Simulation summary

According to DFT (r2SCAN), ScZrCdB3 (space group P-3m1) has a magnetic moment of 0.00 μB per atom.